At the r2SCAN+rVV10 level, LaAg(CO$_3$)$_2$ [Pmc2$_1$, #26] shows a volume of 12.2 Å³ per atom. According to the study of a defect (r2SCAN, against HSE06's band edges), Sn$_{\mathrm{S}}$ in Ga$_2$SiS [I$\bar{4}$2d, #122] has a defect formation energy at mid-gap under the most favorable growth conditions of 1.50 eV. According to r2SCAN meta-GGA, the (210) surface of C15 CaAl2 [Fd-3m] has a surface energy σ of 1.08 J/m^2. At the r2SCAN meta-GGA level, the (010) face of Ca$_3$Ga$_3$Al$_2$ [Cmcm, #63] (remark: on (010), C next to Ca, H to Ca and Ga) shows a CH$_4$ dissociation barrier relative to the adsorbed molecule at the r2SCAN level of 1.36 eV, a DFT-r2SCAN reaction barrier for CH$_4$ dissociation starting from the free molecule and clean surface of 1.195 eV, a r2SCAN dissociative adsorption energy of CH$_4$ (adjacent fragments) of 0.57 eV and a r²SCAN transition state energy for dissociative chemisorption of CH$_4$ of 1.19 eV.